Computed values

At the DD-PBE0 level, substitutional Cl at the O site in low-density amorphous InGaZnO4 (ρ = 4.75 g/cm³) (averaged over sites) (remark: a learned potential made the glass; not checked against measurements; some of its traps are shallow in r2SCAN, and may ionise in a larger cell) shows a charge-state transition level (+/-) under the CBM of 0.51 eV.
At the r2SCAN with semicore states level, an O atom (bonded to 3 Ga at 1.86 to 1.94 Å) in In-Ga-Zn oxide (amorphous, 1:2:1 metal atomic ratio) (no defects, quench #8) (remark: such values missed their lab check; a learned potential made the glass) shows an electric quadrupole coupling constant C_Q of the O-17 nucleus of 4.54 MHz.
According to DD-r2SCAN, a Re atom occupying an Al lattice site (ReAl) in alpha-Al2O3 (μ_tot(q = +2) = 2 μB, μ_tot(q = +1) = 3 μB) (remark: such values missed their lab check) has a spectral width of the emission at T = 0 K (e⁻ capture, initial q = +2) of 0.81 eV and an emission FWHM at 0 K for hole capture in charge state +1 of 0.72 eV.
According to r2SCAN, cubic BN (F-43m) doped with C on 6.25% of the B sites (5.3×10²¹ cm⁻³) (periodic dopant array, charge state q = 0, cell fixed to the undoped r2SCAN lattice, local symmetry 3m) (remark: not checked against measurements) has a mean C nearest-neighbour bond length of 1.605 Å, a shortest C nearest-neighbor distance of 1.462 Å, a d_max(C–NN) of 2.034 Å, a displacement of the C atom from its ideal lattice site of 0.30 Å, a net magnetic moment per dopant of 1 Bohr magnetons and a mean nearest-neighbour distance at the substitution site in the pristine host of 1.563 Å.